* CaGaSi (space group Pmmm, No. 47): GGA-PBEsol DOS within ~0.2 eV of EF 0.351 states/eV per atom, direction-averaged Drude plasma frequency 4.365 eV, directionally averaged resistivity–mean free path product 18.61 10⁻¹⁶ Ω m²
* MoP3SiTa3 (space group Amm2, No. 38): r2SCAN-L (remark: doubtful: it includes the strain energy of another functional's geometry) formation enthalpy -0.7 eV/atom
* RhSrZn (space group Imma, No. 74): MS-B86bl (remark: doubtful: it includes the strain energy of another functional's geometry) formation enthalpy -0.2 eV/atom
* HfN3Sc2 (space group P-3m1, No. 164): PET-OMat-S (machine-learned potential) stiffness matrix element C44 159.6 GPa, ν (Hill average) 0.199, polycrystalline longitudinal sound velocity 7.609 km s⁻¹, transverse sound velocity vt of the polycrystalline aggregate 4.665 km s⁻¹, Debye temperature from elastic constants 678.1 K
* AlBN2 (space group R3m, No. 160): r²SCAN (remark: without LO-TO splitting) highest-frequency Γ mode without LO–TO splitting 1166 1/cm
* ordered Al0.5Ga0.5AsO4 (space group I-4m2, No. 119): DFT-LDA mean electronic dielectric constant ε∞ 4.016, n_avg (long-wavelength limit, mean over directions) 2.004, linear birefringence (e-ray index minus o-ray index) 0.170
* Ca3N6W2 (space group I4/mmm, No. 139), under biaxial strain of -3.6% in the (001) plane, other dimensions fixed: r²SCAN (remark: without LO-TO splitting) highest-frequency Γ mode without LO–TO splitting 952 1/cm
* C3Nb2Ti (space group Immm, No. 71): PET-MAD-S 1.6 (machine-learned potential) average volume per atom 11 Å3/atom
* C2HfMo (space group R3m, No. 160): GGA-PBEsol average volume per atom 11 Å3/atom
* Al3Ni5 (space group Im-3m, No. 229): HSE computed energy band gap 0.0 eV
* Ti2WAl3 (space group Cmmm): AM05 formation enthalpy -0.3 eV/atom
* LiCaSeCl (space group R3m): TASK (remark: doubtful) electron band mass 3.44 m_0
* AgF2H (space group P63/mmc, No. 194): MACE-MPA-0 (machine-learned potential) average volume per atom 15 Å3/atom
* CdHg2S2Se (space group Cmc21, No. 36): PET-OMAD-S (machine-learned potential) VRH shear modulus G 14.30 GPa, polycrystalline Young's modulus (Hill) 39.52 GPa, ν (Hill average) 0.382, polycrystalline longitudinal sound velocity 3.287 km s⁻¹, transverse sound velocity vt of the polycrystalline aggregate 1.436 km s⁻¹, Debye temperature from elastic constants 162.5 K
* Cs3KRb2Au3Br3 (space group Cm): MS-B86bl (remark: doubtful) electron band mass 0.47 m_0
* AgAl2CuTe4 (space group I-42m, No. 121): GGA-PBEsol direction-averaged hole mass mh (harmonic mean) 0.204 m_0, VRH shear modulus G 20.55 GPa, polycrystalline Young's modulus (Hill) 54.74 GPa, stiffness matrix element C11 71.54 GPa, stiffness matrix element C12 46.64 GPa